Computed values

At the DFT (r2SCAN) level, V_Sc[0] (14-fold site) in orthorhombic Sc5Si2As (Fmmm, no. 69) (supercell of 32 atoms) shows a density of states N(E) averaged over approximately E_F ± 0.4 eV of 0.960 states/eV per atom.
At the DFT (r2SCAN) level, Sb_Ge (site 1 of 5) in monoclinic Sn3Si5C3Ge5 (Pm, no. 6) (1/10 substitution) shows a density of states N(E) averaged over approximately E_F ± 0.4 eV of 0.129 states/eV per atom.
At the N12 level, Nb substituting for Al in Pt3Al (I4/mcm) (12.5% Nb) shows a density of states N(E) averaged over approximately E_F ± 0.4 eV of 0.498 states/eV per atom.
According to DFT (LDA), Y_Sc in hexagonal ScS (scandium monosulfide) (P63/mmc, no. 194) (1/18 substitution) has a density of states N(E) averaged over approximately E_F ± 0.4 eV of 0.608 states/eV per atom.
At the OFR2 level, S substituting for O (next to 4 Eu) in Eu2Hf2O7 (Fd-3m) (1 in 28) shows a density of states N(E) averaged over approximately E_F ± 0.4 eV of 0.486 states/eV per atom, a spin polarization near E_F of 99.07 %, a total spin magnetic moment of the cell of 48 μ_B and a largest local spin magnetic moment μ_spin of 5.874 μ_B.
According to HSE12s, Al_Ge in tetragonal YPdZnGe2 (I-4m2, no. 119) (1/10 substitution) has a density of states N(E) averaged over approximately E_F ± 0.4 eV of 0.192 states/eV per atom.
At the hybrid DFT (HSE06) level, tetragonal Nb2Cu4AlGa (P4/mmm, no. 123) shows a density of states N(E) averaged over approximately E_F ± 0.4 eV of 0.371 states/eV per atom.
At the r2SCAN+D3(BJ) level, Cd_Bi in tetragonal Ca4Bi2Sb (I-42d, no. 122) (1/8 substitution) shows a density of states N(E) averaged over approximately E_F ± 0.4 eV of 0.382 states/eV per atom.
At the DFT (PBEsol) level, monoclinic Ni5Ge (C2/m, no. 12) shows a density of states N(E) averaged over approximately E_F ± 0.4 eV of 1.387 states/eV per atom, a spin polarization near E_F of -9.66 % and a largest local spin magnetic moment μ_spin of 0.130 μ_B.
At the DFT (r2SCAN) level, Ti_Sc in tetragonal ScHf4Zn5 (P4/mmm, no. 123) (1/4 substitution) shows a density of states N(E) averaged over approximately E_F ± 0.4 eV of 0.503 states/eV per atom, a spin polarization near E_F of -1.25 %, a total spin magnetic moment of the cell of 0.699 μ_B and a largest local spin magnetic moment μ_spin of 0.940 μ_B.
At the optB88-vdW level, a neutral Hf vacancy (next to 2 C and 1 N) in Hf8C3N2 (C2/m) (26-atom cell) shows a density of states N(E) averaged over approximately E_F ± 0.4 eV of 0.403 states/eV per atom.
At the OFR2 level, cubic Sc3SnO (Pm-3m, no. 221) shows a density of states N(E) averaged over approximately E_F ± 0.4 eV of 0.968 states/eV per atom.
At the HISS level, V_C[0] (next to 3 Si and 1 Sn) in triclinic Sn2Si5C2Ge5 (P1, no. 1) (supercell of 28 atoms) shows a density of states N(E) averaged over approximately E_F ± 0.4 eV of 0.132 states/eV per atom.
At the TM level, orthorhombic Ti5GeSi2 (Fmmm, no. 69) shows a density of states N(E) averaged over approximately E_F ± 0.4 eV of 1.023 states/eV per atom.
At the DFT (r2SCAN) level, Zr_V (next to 1 Rh and 13 V) in tetragonal V7Rh (I4/mmm, no. 139) (1/28 substitution) shows a density of states N(E) averaged over approximately E_F ± 0.4 eV of 1.016 states/eV per atom.
According to DFT (PBEsol), Sb_Si in hexagonal Hf5Si3 (P63/mcm, no. 193) (1/12 substitution) has a density of states N(E) averaged over approximately E_F ± 0.4 eV of 0.511 states/eV per atom.